Ca2CdSb2 [Pnma], (010) surface plane, 9.2 Å film | DFT-HSE06 | electron affinity χ: 3.2 eV
WMoS4 [Cmm2], freestanding sheet, 2 layers | BEEF-vdW | electron affinity χ: 4.4 eV
In2SbBi [I-42d], (110) surface plane, 4.7 Å film | DFT-r2SCAN | electron affinity χ: 3.6 eV
ScGeTaO6 [P42nm], (100) surface plane, 7.0 Å film | DFT-r2SCAN | electron affinity χ: 4.6 eV
RbKCd2As2 [P-3m1], (11-20) surface plane, 4.5 Å film | DFT-HSE06 | electron affinity χ: 1.4 eV
Cs2PbCl2At2 [I4/mmm], (100) surface plane, 5.7 Å film | DFT-PBEsol | electron affinity χ: 2.5 eV
NaRhSe2 [R-3m], (11-20) surface plane, 9.4 Å film | SCAN | electron affinity χ: 4.4 eV
Ca2HgI4 [R-3m], freestanding sheet, 2 layers | DFT (LDA) | electron affinity χ: 3.3 eV
HfTiS4 [C2/m], freestanding sheet, 3 layers | HSE06+D3 | electron affinity χ: 5.4 eV
Na5InO4 [Pmmn], (001) surface, 10.9 Å film | DFT-r2SCAN | electron affinity χ: 2.9 eV
Zn2SiO4 [I-42m], (101) surface, 4.0 Å film | DFT-HSE06 | electron affinity χ: 3.5 eV
HfTiSe4 [Imma], (110) surface, 10.3 Å film | DFT-HSE06 | electron affinity χ: 5.1 eV